- amorphous In₂O₃, In atom (bonded to 5 O and 1 H; to 6 O without the defect; 2.06 Å from the defect) at an O vacancy holding one H (charge +1; as H on metal; the missing O was bonded to 4 In; nearest metals In at 1.9 Å, In at 2.2 Å, In at 2.3 Å, In at 2.5 Å and In at 3.7 Å): r2SCAN (remark: such values missed their lab check, which had only other elements; a learned potential made the glass) ¹¹⁵In quadrupolar coupling constant C_Q 341 MHz, EFG asymmetry parameter η 0.50
- 8-formula-unit perovskite SrHfO₃ cell containing 2 N in place of O and 1 vacant O site, lowest-energy configuration found, zero stress, space group P1, pseudocubic axes with a ≤ b ≤ c: r2SCAN+rVV10 (remark: not checked against measurements; includes local shifts around the defects) average polar displacement of Hf along a 0.008 angstrom, avg. Hf polar shift ∥ b 0.003 angstrom, average polar shift of Hf in the c direction 0.013 angstrom, polarization estimated from nominal ionic charges 3.5 μC cm⁻²
- 4H-SiC (P63mc), vacancy of C next to a vacancy of Si, 4H polytype, charge 0, spin 1, on the hexagonal site of Si and the quasi-cubic site of C, about Cs symmetry, nucleus: C with 4 Si at 1.88 to 1.90 Å, 2.98 Å from the atom with the most spin: HSE06 (remark: the ground state is unsure) A_iso(¹³C) 7.87 MHz, ¹³C anisotropic hyperfine parameter b (A∥ = a + 2b) 1.58 MHz, net unpaired spin inside the atomic Voronoi polyhedron 0.029 electrons, local s-channel spin population (PAW-sphere projection) 0.003 electrons, spin-up minus spin-down p occupation in the atom's PAW sphere 0.015 electrons
- aqueous-phase splitting by the HF₂⁻ ion of the In–N linkage in the [In(OH)₃–NH₂]⁻ cluster representing InN at high pH, with 3 extra explicit water molecules and 1 M etchant, route where the new group first attaches to the metal: LC-ωPBE-D3(BJ)/SMD//B3LYP-D4 (remark: this method missed its lab check; continuum solvation is poor at so high a charge; includes the metal's uptake of water; the metal may hold too few waters) ΔGPC relative to isolated reactants (T = 25 °C) -52.9 kJ/mol
- cubic carbon (Fd-3m), hydrogen on a lattice site, q = +1, H relaxed off-site, no electron–phonon scattering, defect density 1e20 cm⁻³: r2SCAN + T-matrix and Boltzmann transport (remark: this method missed its lab check on dopants that give free carriers) average phonon-defect scattering rate at 4 THz due to the mass difference only 0.034 ns⁻¹, average phonon-defect scattering rate at 6 THz due to the mass difference only 0.17 ns⁻¹, average phonon-defect scattering rate at 8 THz due to the mass difference only 0.51 ns⁻¹, average phonon-defect scattering rate at 12 THz due to the mass difference only 2.4 ns⁻¹, average phonon-defect scattering rate at 16 THz due to the mass difference only 8.1 ns⁻¹, average phonon-defect scattering rate at 24 THz due to the mass difference only 37 ns⁻¹
- rutile TiO2 with 2 Al for Ti and 1 O vacancy in 8 formula units, lowest arrangement found, (101) film strained 50% of the way to the lattice of SnO2, space group P1, the ideal rutile cell's axes, single domain at 0 K and fixed strain: LDA (remark: the same calculation in r2SCAN+rVV10 missed its lab check; the cell is polar, so this may be a frozen ferroelectric's response; undoped rutile TiO2 comes out much too soft) ⟨εs⟩ 48.8, out-of-plane static dielectric constant 65.9, εa(0) 28.6, static κ along the b axis 29.5, static k value in the c direction 88.3
- dissociation of SiCl₂(OH) into SiCl(OH) and Cl in the gas phase: B2GP-PLYP-D3(BJ)//ωB97X-D3(BJ) (remark: not checked against measurements) bond dissociation energy at 0 K 2.70 eV
- non-crystalline In-Zn oxide of metal composition In:Zn = 1:3, Zn atom (bonded to 4 O; 3.29 Å from the defect) at interstitial H (charge -1; as H on metal; nearest metals Zn at 1.7 Å, Zn at 1.8 Å, In at 2.7 Å, Zn at 2.7 Å and Zn at 2.9 Å): r2SCAN (remark: not checked against measurements; a learned potential made the glass; usually not the lowest form at this charge; without the cell's charged background, about 0.2 eV higher per unit of positive charge; with the core hole its sign may differ) Zn 1s binding energy shift in the initial-state approximation, relative to the Zn mean in the pristine film -0.24 eV, defect-induced initial-state shift in the Zn 1s binding energy of the same atom 0.07 eV
- gas-phase electron-impact dissociative ionization MoH + e⁻ → Mo⁺ + H + 2e⁻: CCSD(T)//ωB97X-D3(BJ) (remark: not checked against measurements) thermodynamic threshold (T = 0 K) 9.41 eV
- isolated B adatom on Ru(0001): transition-state theory on PBEsol with r2SCAN+rVV10's prefactor (remark: the same calculation in r2SCAN+rVV10 missed its lab check on barriers) single-path hopping rate in the most favorable direction at 25 °C 18000 s⁻¹, single-path hopping rate in the most favorable direction at 100 °C 1e+06 s⁻¹, single-path hopping rate in the most favorable direction at 250 °C 1e+08 s⁻¹, single-path hopping rate in the most favorable direction at 400 °C 1.3e+09 s⁻¹
- gas-phase oxidative-addition pathway from RhCl(PF₃)₂ + Si₂H₆ to Rh(SiH₃)₂Cl(PF₃)₂: transition-state theory with Eckart tunneling on PW6B95-D3(BJ)//ωB97X-D3(BJ) (remark: the same calculation in ωB97M-V missed its lab check on rates; in ωB97M-V at 300 °C it's limited by collisions, so only an upper bound; overstated, as the saddle lies below the reactants; may be far slower at low pressure) log₁₀[k∞(100 °C)/(cm³ molec⁻¹ s⁻¹)] -9.5, log₁₀[k∞(200 °C)/(cm³ molec⁻¹ s⁻¹)] -9.5, log₁₀[k∞(300 °C)/(cm³ molec⁻¹ s⁻¹)] -9.4, log₁₀[k∞(400 °C)/(cm³ molec⁻¹ s⁻¹)] -9.5
- the intermediate in the aqueous cleavage of the Si-N bond of Si(OH)3-NHSiF3 (a cluster model of silicon nitride) by acid hydrolysis with H3O⁺, 3 further explicit waters, etchant at 1 mol/L, associative path; at this point: adduct: B3LYP-D4/C-PCM internuclear distance of the scissile Si–N bond to the leaving group 2.025 angstrom
- V_Rh on the Rh/Si-terminated (010) surface of MnP-type RhSi, ideal truncation of the bulk crystal: PBEsol + transition-state theory with r2SCAN vibrations (remark: the same calculation in r2SCAN missed its lab check on pure metals' adatoms; a lower path may exist) log10 of the defect diffusion coefficient in cm²/s at 300 °C perpendicular to [100] -25.2, base-10 logarithm of the surface mass-transport coefficient δD in cm³ s⁻¹ across [100] at 100 °C, stoichiometric material -57.3, base-10 logarithm of the surface mass-transport coefficient δD in cm³ s⁻¹ across [100] at 300 °C, stoichiometric material -39.9, base-10 logarithm of the surface mass-transport coefficient δD in cm³ s⁻¹ across [100] at 400 °C, stoichiometric material -35.1
- the gas-phase dissociative ionization e⁻ + i-C3F7 → CF3CCF3⁺ (rearranged) + F + 2 e⁻, parent molecule: heptafluoroisopropyl radical: r2SCAN-D4//ωB97X-D3(BJ) (remark: not checked against measurements) thermodynamic threshold (T = 0 K) 13.12 eV
- one Ti atom on a free-standing octahedral (1T) PtS₂ monolayer missing one S atom from the upper face and a nearest S atom from the lower face: rev-vdW-DF2 on r2SCAN+rVV10 geometries (remark: the same calculation in r2SCAN+rVV10 missed its lab check; the empty opening is metastable; a lower state that displaces an atom of the sheet isn't counted) E_sheet + E_free atom − E_sheet+atom at the most stable site 6.29 eV
- non-crystalline Ga-Zn oxide of metal composition Ga:Zn = 5:1, Zn atom (neighbours O at 1.86, 1.89 and 1.91 Å; nearest metal Zn at 2.89 Å; 1.98 Å from the defect) at an O vacancy (charge +1; the missing O was bonded to 2 Ga and 2 Zn; nearest metals Ga at 1.8 Å, Zn at 2.0 Å, Zn at 2.2 Å, Ga at 2.3 Å and Ga at 3.2 Å): LAK on r2SCAN geometries (remark: not checked against measurements; a learned potential made the glass; the isotropic part lacks core polarization; this form is never the stable one in HSE06) ⁶⁷Zn isotropic hyperfine parameter A_iso 7.3 MHz, smallest-magnitude principal value of the ⁶⁷Zn hyperfine tensor 0.3 MHz, zinc-67 principal hyperfine parameter A of intermediate magnitude 3.7 MHz, largest-magnitude principal value of the ⁶⁷Zn hyperfine tensor 17.9 MHz